First-principles data

[HISS] an interstitial N2 molecule in amorphous InGaZnO4 (cooled at 270 K/ps), mean over sites beside voids, Fermi level at the conduction band minimum, against N2 gas (remark: a learned potential made the glass; not checked against measurements; without dispersion): formation energy of the defect in the 0 charge state = 0.73 eV
[DD-r2SCAN] monoclinic zirconia, Cu on the Zr site (CuZr), lowest-energy configuration for each charge state (remark: not checked against measurements): lowest diagonal component of the elastic dipole tensor in its principal axes, for charge state -3 and a Fermi level at the valence band edge (positive if it swells the crystal) = 4.3 eV, second-largest principal value of the elastic dipole tensor Pij at q = -3 with the Fermi level at the valence band edge (positive sign for expansion) = 7.1 eV, elastic dipole tensor, max. principal value (q = -3, EF at VBM, > 0 for expansion) = 18.2 eV
[rev-vdW-DF2] 4-layer-thick MoS2 sheet with the atomic-plane sequence AbA BaB AcA CaC, stacking written from the bottom layer up, anion sites capitalized (remark: not checked against measurements): unit-cell parameter frozen at the single-layer value = 3.163 Å, interlayer binding energy per unit area per interface = 22.73 meV/Å^2, potential step ΔV (upper minus lower vacuum) = -63.1 mV, P_2D (out of plane, positive upward) = -0.559 pC/m
[r²SCAN] amorphous multicomponent oxide with In, Ga and Zn cations in a mole ratio of 2:1:1, O atom (bonded to 2 In and 1 Ga; 3.97 Å from the defect) at interstitial H (charge +1; as a hydroxyl; nearest metals In at 2.5 Å, Ga at 2.7 Å, In at 2.7 Å, In at 2.8 Å and In at 3.1 Å) (remark: such values missed their lab check; a learned potential made the glass): ¹⁷O C_Q = 5.10 MHz, electric-field-gradient (EFG) asymmetry η = 0.19
[r2SCAN+rVV10] Sb-doped tetragonal (P42/nmc) Hf0.5Zr0.5O2 with Sb on 18.8% of cation sites and compensating vacancies on 4.69% of O sites, zero external stress, random alloy modelled by one Hf13Zr13Sb6O61 SQS (remark: the tetragonal cell is distorted, and is tetragonal only on average; the cell is held, and may deform if free): average Born effective charge of Sb = 4.41 e, average Born effective charge of Hf = 5.38 e, average Born effective charge of Zr = 5.45 e, average Born effective charge of O = -2.74 e
[r2SCAN+rVV10//rev-vdW-DF2] the reaction Ir(CH2CHCHCH2)(Cp)* → Ir(cyclo[CCHCHCHCH])(CH2CHCHCH2)* + H* on Ir(211) (remark: this method puts whole depositions too far uphill): ΔrE for separately adsorbed species = -2.02 eV
[PBEsol] otherwise hydrogen-saturated 2×1 silicon (001) surface, band of the twist of SiH2 bonded to Ge and Si (mixed with the rock of SiH3 bonded to Si; wag of SiH2 bonded to Ge and Si; one mode per cell) at the reacting site after the step Si2H6(g) → Si2H5* + H* (at the two atoms of one dimer (bare Si and bare Ge)), cell area 2.4 nm² (remark: the product may have lower forms): ω_harm = 629 cm⁻¹
[ωB97M-V//ωB97X-D3(BJ)] gas-phase dissociative ionization e⁻ + InMe(NMe2) → InMe + NMe2⁺ + 2 e⁻ (remark: not checked against measurements; a ground state's spin is unsure; the ion is taken intact, though it has a lower isomer): 0 K thermochemical threshold energy = 9.84 eV
[RPBE + Boltzmann transport] molybdenum: electron mean free path at 295 K, ρλ/ρph = 10.7 nm, current-weighted mean electron scattering length λ_mfp at 295 K = 12.4 nm
[HSE06 on r2SCAN geometries] amorphous multicomponent oxide with In, Ga and Zn cations in a mole ratio of 4:2:3, Zn atom (neighbours O at 1.85, 1.90 and 2.04 Å; nearest metal Ga at 3.15 Å; 1.81 Å from the defect) at an O vacancy (charge +2; the missing O was bonded to 2 In, 1 Ga and 1 Zn; nearest metals Zn at 1.8 Å, Ga at 2.5 Å, In at 2.6 Å, In at 2.7 Å and Zn at 3.5 Å) (remark: such values missed their lab check; a learned potential made the glass; the structure isn't a minimum in HSE06): ⁶⁷Zn C_Q = 49.6 MHz, electric-field-gradient (EFG) asymmetry η = 0.83
[B2GP-PLYP-D3(BJ)//ωB97X-D3(BJ)] gaseous SeH(OtBu), name: (tert-butoxo)hydridoselenium (remark: not checked against measurements; the ion is at best metastable): adiabatic ionisation potential (AIP) = 8.16 eV
[r2SCAN ΔSCF on r2SCAN+rVV10 geometries] Si3N4 (amorphous, 4.3 NH2 + 4.3 NH per nm²), C atom (in C6MoO6; bonded to O and Mo, and to N of the surface) of reacted Mo(CO)6 (turned into C6H2MoNO6 (with NH2 from the slab, on Si)), θ = 0.86 nm⁻² (remark: not checked against measurements; one small patch, and a learned potential made the glass; the surface is metastable, as it has a lower form; other products may be lower; less sure, as electrons probably drifted into a level that the hole pulls down): core-level C 1s binding-energy shift (relative to C bonded to O and Mo in gaseous hexacarbonylmolybdenum) = -2.38 eV, final-state (screening) part of the C 1s shift (relative to C bonded to O and Mo in gaseous hexacarbonylmolybdenum) = -1.36 eV
[HISS] N on O's site in amorphous Ga-Zn oxide (Ga:Zn = 1:5), mean over sites (remark: a learned potential made the glass; not checked against measurements, and a related check on crystals missed): reaction energy for filling the oxygen vacancy with ½N2 (charge state 0 → -1, Fermi level at the CBM, negative if favorable) = -0.34 eV, reaction energy for filling the oxygen vacancy with ½N2 (charge state +2 → -1, Fermi level at the CBM, negative if favorable) = -1.85 eV
[DD-RSH-CAM] InAl7N8 in Cm, Si on N's site, an ordered alloy, on the 2a site with 4 Al neighbours at a mean 1.94 Å: dNN(Si–N) at q = +5 = 1.85 Å, off-center distance of the Si dopant, charge state +5 = 1.63 Å, dNN(Si–Al) at q = +1 = 2.32 Å, off-center distance of the Si dopant, charge state +1 = 0.17 Å, dNN(Si–Al) at q = 0 = 2.30 Å, off-center distance of the Si dopant, charge state 0 = 0.15 Å
[r2SCAN + T-matrix and Boltzmann transport] 4H-silicon carbide, Fe on the Si site (FeSi), hexagonal Si position in the 4H lattice, charge q = -1, 5 unpaired e⁻, free-carrier scattering omitted, defects at 1E20/cm3, directional avg. (remark: this method missed its lab check on dopants that give free carriers; the defect's scattering is probably a little low; leaves out scattering by the defect's spin or reorientation): loss of lattice thermal conductivity (LTC) at 300 K = 47 %, increase in inverse thermal conductivity at 300 K = 2.0 m K/kW
[rev-vdW-DF2] Mo adatom on bare GaN(10-10), unreacted with the surface (remark: the same calculation in r2SCAN+rVV10 missed its lab check): E_bind vs. free atom (> 0 if bound) = 3.34 eV
[PBE0-D3(BJ)//ωB97X-D3(BJ)] gas-phase dissociation SnCl2(NEt2) → SnCl2 + NEt2 (remark: not checked against measurements): dissociation energy at 0 K = 1.06 eV
[r²SCAN] V_O + H near the interface of a-SiO2 on a-InGaZnO4 (model 2), at a depth of 0.4 Å in amorphous SiO2 from interface 1 (remark: one site in one model; the passivant doesn't stay bonded at the defect; its depth differs with its charge; this method missed its lab check): O-H bond distance, charge state +3 = 0.982 Å, harmonic-approximation O-H stretch wavenumber ν̃ at q = +3 = 3382 cm⁻¹, anharmonic O-H stretch vibration wavenumber, q = +3 = 3103 cm⁻¹, O-D stretch frequency in the harmonic approximation, charge state +3 = 2462 cm⁻¹, anharmonic O-D LVM wavenumber, q = +3 = 2315 cm⁻¹
[ωB97M-V//ωB97X-D3(BJ)] gas-phase dissociation IrCp(CO)(PH3)⁺ → Ir(CO)(PH3) + Cp⁺ (remark: not checked against measurements): ΔE of dissociation at 0 K = 5.50 eV
[HSE06 on r2SCAN+rVV10 geometries] substrate-free HfO2 film with a thickness of 3 cation layers, cut parallel to the (001) plane of the polar Pca21 crystal, c as polar axis, positive polar surface functionalized with OH⁻ and negative one with H⁺, areal density 1 per 26 Å² each (remark: not checked against measurements; sensitive to the arrangement of H): vacuum level of the positively polarized surface relative to the negatively polarized surface = -0.26 eV, ionization energy shift with respect to the bare film (referenced to the bulk band edge, average of both faces) = -0.58 eV
[r2SCAN+rVV10] wurtzite AlN co-doped with Zn (16.7% of cation sites) and Zr (16.7% of cation sites), film orientation (0001), +3% biaxial strain, Al32Zn8Zr8N48 simulation cell, one quasi-random structure: ECN(N) = 3.8, mean interatomic distance from N to its bonded neighbors = 1.963 Å
[RPBE//rev-vdW-DF2] an adlayer of atomic Zn on Ru(0001), 1.02 nm² cell (remark: not checked against measurements): average adsorption energy per adsorbate at a coverage of 1.0 nm⁻² (negative if bound) = -1.18 eV, average adsorption energy per adsorbate at a coverage of 15.7 nm⁻² (negative if bound) = -1.45 eV
[optB88-vdW on rev-vdW-DF2 geometries] hydroxylated α-Al2O3(0001) surface with 15.3 bridging OH groups per nm², ordered monolayer of the aminosilane C8H21NSi (O-H* + R-SiMe2(NMe2) → O-SiMe2R* + HNMe2, R = butyl), Γ = 2.04 molecules nm⁻², 2/cell (remark: this kind of calculation missed its lab check; such changes were mostly too negative): work function shift relative to the uncoated surface, from the vacuum potential step in the absence of band bending = 0.33 eV
[r²SCAN] polar orthorhombic (Pca21) ZrO2 with Ti on 12.5% of the cation sites, (001) film at -2% biaxial strain, one quasi-random Zr28Ti4O64 cell, single domain, axis 1 the long one and 3 along the polarization as counted from fluorite (remark: not checked against measurements): d33,eff of a clamped film along the film normal = -3.91 pm/V